Calculated properties

the scission by HF(aq) with H3PO4(aq) of the Si–N bond in the Si(NH2)3-NH2 cluster model of SiN_x (1 M pre-complexed etchant, +3 explicit H2O, associative route, alternative to the lowest route found) was studied in ωB97M-V/C-PCM//B3LYP-D4 (remark: this method missed its lab check; ωB97M-V's Si-N barriers are far below those from measured etch rates), where its free energy of activation ΔG_act (25 °C, max. rise from reactants or any prior minimum) equals 102.8 kJ mol⁻¹.
the aqueous cleavage of the Si-O bond of Si(CH3)2-O in the ring Si(CH3)2O(SiH2O)2 (a cluster model of a low-k organosilicate) by HF (3 further explicit waters, etchant at 1 mol/L, associative path) was studied in r2SCAN-D4/SMD//B3LYP-D4 (remark: this method missed its lab check), where its free energy of activation ΔG_act (25 °C, max. rise from reactants or any prior minimum) equals 84.4 kJ mol⁻¹ and its log10(k_Eyring/s⁻¹) per bond at 25 °C with 1 mol/L etchant equals -2.0.
the aqueous Si(CH3)(NH2)2-NHSiH3 + HF reaction (Si–N cleavage, SiCN cluster model) (associative attack at 1 molar etchant, with 3 more water molecules included explicitly) was studied in LC-ωPBE-D3(BJ)/SMD//B3LYP-D4 (remark: this method missed its lab check; probably overstates the barrier, as another protonated group would leave first; ωB97M-V's Si-N barriers are far below those from measured etch rates), where its maximum Gibbs energy rise from the reactants or any on- or off-path minimum to a later transition state at 25 °C equals 61.6 kJ mol⁻¹ and its log10(k_Eyring/s⁻¹) per bond at 25 °C with 1 mol/L etchant equals 2.0.
the aqueous cleavage of the Si-N bond of Si(OH)3-N(SiH3)2 (a cluster model of silicon nitride) by NH3 (3 further explicit waters, etchant at 1 mol/L, associative path) was studied in LC-ωPBE-D3(BJ)/SMD//B3LYP-D4 (remark: this method missed its lab check; ωB97M-V's Si-N barriers are far below those from measured etch rates), where its free energy of activation ΔG_act (25 °C, max. rise from reactants or any prior minimum) equals 116.1 kJ mol⁻¹ and its log10(k_Eyring/s⁻¹) per bond at 25 °C with 1 mol/L etchant equals -7.5.